First-principles data

[N12] MoVS4, sheet: work function φ = 5.9 eV
[GGA-PBEsol] ZrInSn(001) (space group Cmcm), 8.3 Å film: work function φ = 4.1 eV
[TM] AgAl (space group Pmmn), (001) surface, 9.4 Å film: work function φ = 4.1 eV
[GGA-PBEsol] Ti2TaBi, (110) slab, about 12 Å thick, with As for the outermost Bi: work function φ = 4.2 eV